Computed values

[RPA@r2SCAN] ZnAu2Nb (space group Fm-3m, No. 225): formation energy per atom = -0.07 eV per atom
[HSE] PbSn3 (space group I-42d, No. 122): formation energy per atom = 0.12 eV per atom